- LaBiAl2O6 (space group R32, no. 155): PBEsol electron band mass 0.32 m_0
- h-BN (space group P6_3/mmc, no. 194), +1% uniaxial strain along [1-100]: HSE06@PBE theoretical electronic band gap 4.76 eV; vs experiment: unstrained BN (hexagonal, P63/mmc): band gap = 6.4 eV (approximate)
- WP2 (space group C2/m, no. 12): PBE ΔH_f -0.38 eV per atom
- Re2RuPtSi2 (space group Pmn2_1, no. 31), +0.8% biaxial strain in the (010) plane: PBEsol unit-cell parameter a 3.973 Å, b-axis length 5.790 Å, c-axis length 7.146 Å, ρ_calc 14.64 g/cm³, average nearest-neighbor distance 2.368 Å, minimum distance from Re to its nearest neighbors 2.426 Å